r2SCAN+rVV10 gives the (111) surface plane of orthorhombic palladium ditelluride (space group Cmce) (outermost layer Te, subsurface Te and 2 Pd) a scalar surface stress ½ Tr f (positive if tensile) of 0.5 N/m.

r2SCAN with HSE06 band edges gives an oxygen monovacancy in rhombohedral Ca2Pt3O8 (space group R-3m) (multiplicity 6, Wyckoff letter c, fractional position 0, 0, 0.1) (remark: further charges may be stable) a PL band width W(300 K) for hole capture by the -1 state of 0.40 eV.

HSE06 hybrid DFT predicts that the (0001) surface of HgP2 (space group P63/mmc) (ending in half a plane of Hg over P, from the bulk band edges) has an ionization potential of 4.8 eV.

r2SCAN meta-GGA predicts that the (100) surface plane of monoclinic barium monofluorophosphate (space group P21/c) (outermost layer Ba, subsurface O) has an occupied surface-state level above the bulk VBM of 0.13 eV and a scalar surface stress ½ Tr f (positive if tensile) of -0.4 N/m.

DD-RSH-CAM gives Rb on Tm's site in RbTmO2 (space group R-3m) (remark: further charges may be stable; 4f levels left out) a transition level ε(-1/-2) measured from the VBM of 2.68 eV and a transition level ε(-1/-2) measured down from the CBM of 4.12 eV.

r2SCAN meta-GGA gives the (100) surface plane of plattnerite (lead(IV) oxide) (outermost layer O, subsurface Pb) an outward displacement of the outermost O atoms relative to the slab centre of 0.13 angstrom.

r2SCAN meta-GGA gives the aluminum–vanadium anti-site defect pair in triclinic aluminium vanadate (space group P-1) (charge: 0) a defect formation energy E_form of a closely spaced antisite pair of 1.89 eV.

r2SCAN meta-GGA gives the (110) surface plane of cubic Laves phase GdFe2 (outermost layer GdFe, subsurface Fe and, on the other side, outermost layer Fe, subsurface GdFe) a surface energy averaged over both terminations of 1.61 J/m² and an average isotropic surface stress (positive = tensile) of 0.8 N/m.

HSE06 hybrid DFT predicts that the complex formed by a boron monovacancy and a sulfur substitutional on nitrogen in zinc blende boron nitride (remark: S_N–v_B(0) has rearranged away from the named sites) has an Eb (neutral pair from neutral constituents, positive if bound) of 7.47 eV.

r2SCAN meta-GGA predicts that the (20-1) surface of X2-Er2SiO5 (space group C2/c) (ending in O over O) (remark: 4f levels left out) has an occupied surface-state level above the bulk VBM of 0.16 eV, an unoccupied surface-state depth (Ec − Ess) of 0.52 eV and a scalar surface stress ½ Tr f (positive if tensile) of 1.8 N/m.

r2SCAN meta-GGA predicts that the (001) surface of Pb3O(OH)2I2 (space group C2/m) (ending in I over Pb) has an outward displacement of the outermost I atoms relative to the slab centre of -1.56 angstrom.

r2SCAN meta-GGA predicts that a random substitutional alloy of Ni0.476Co0.524Si2 (space group Fm-3m) has a mean atomic volume of 13 Å³/atom.

r2SCAN with HSE06 band edges predicts that cadmium on the tin site in rhombohedral CdSnF6 (space group R-3) (at the allowed chemical potentials that minimize its formation energy) (remark: further charges may be stable) has a defect formation energy at the valence band maximum (q = -1) of 5.46 eV and a defect formation energy at the valence band maximum (q = -2) of 9.68 eV.

r2SCAN meta-GGA predicts that a random substitutional alloy of La3Ir0.375Ta0.625O7 (space group Cmcm) has a ΔHf of -3.4 eV per atom.

HSE06 hybrid DFT predicts that the complex formed by an indium monovacancy and a tin substitutional on gallium in monoclinic IGZO (space group P2/m) (ordered alloy) (remark: Sn_Ga–v_In(-1) can rearrange into a lower defect; Sn_Ga–v_In can rearrange into a lower defect) has an Eb ((Sn(Ga)-V(In)) (q = -1) from Sn(Ga) (q = +1) + V(In) (q = -2), positive if bound) of 0.69 eV.

r2SCAN meta-GGA predicts that the complex formed by a magnesium substitutional on hafnium and a fluorine substitutional on oxygen in o-hafnia (space group Pca21) has a transition level ε(-1/-3) measured from the VBM of 4.95 eV.